1. K2Mg2Se2S [C2/m]: r²SCAN+rVV10 V/N 27.5 Å^3/atom
2. BaCrAsO6 [P312]: r²SCAN+U V/N 13.6 Å^3/atom
3. monoclinic Rb3CmAt6 [C2, #5]: r²SCAN+rVV10 V/N 54.3 Å^3/atom
4. orthorhombic CuCr2WO8 [Cmmm, #65]: r²SCAN+U V/N 10.2 Å^3/atom
5. rhombohedral CsReCl6 [R-3, #148]: r²SCAN+rVV10 V/N 27.0 Å^3/atom
6. K2TcBrCl5 [I4mm]: r²SCAN+rVV10 V/N 26.4 Å^3/atom
7. NH4Ga(NH3)F4 [C2/m]: r²SCAN+rVV10 V/N 7.8 Å^3/atom
8. monoclinic Ca3IrZn3 [C2/m, #12]: r²SCAN V/N 23.4 Å^3/atom